First-principles data

| Compound | Space group | System | Method | Result |
|---|---|---|---|---|
| Li2LaYS4 | I-4m2 | - | PBEsol | calculated minimum direct band gap 2.062 eV |
| O8 Pb5 Sn3 | #8 | - | GW (G0W0@r2SCAN) | calculated minimum direct band gap 2.445 eV |
| In4Sn3PbTe4 | Pm | on the lattice of In4PbGe3Te4 | HSE06+D3(BJ) | calculated minimum direct band gap 0.258 eV |
| AlSiTaO6 | P42nm | - | HSE06 | calculated minimum direct band gap 4.024 eV |
| C8H6Se2 | P21/c | - | GW (G0W0@PBEsol) | calculated minimum direct band gap 4.082 eV |
| Ba2BiBr | R-3m | on the lattice of Ba2BiI | HSE06 | calculated minimum direct band gap 1.547 eV; Hill-averaged shear modulus G$_H$ 7.13 GPa; VRH-averaged elastic modulus E 18.30 GPa; C11 30.77 GPa; C12 10.70 GPa; C13 6.74 GPa |
| C1 S2 | #136 | - | GW (G0W0@r2SCAN) | calculated minimum direct band gap 5.460 eV |
| O2 S1 | #41 | uniaxially strained by +2% along [010], zero transverse strain | B1WC | calculated minimum direct band gap 5.007 eV |